We ran GFN1-xTB (tight binding) on Al2Ga3BP6 (Pmm2) and found that its shear modulus (Hill average) is 41.86 GPa, its Young's modulus (Hill average) is 106.8 GPa, its Poisson's ratio (Hill average) is 0.276, its Vickers hardness (empirical estimate) is 6.321 GPa, its longitudinal speed of sound in a polycrystal is 6.568 km/s and its transverse speed of sound in a polycrystal is 3.653 km/s.
We ran hybrid DFT (HSE06) on ordered ZnGaSnSb2.5As0.5 (C2) and found that its formation energy is -0.14 eV/atom.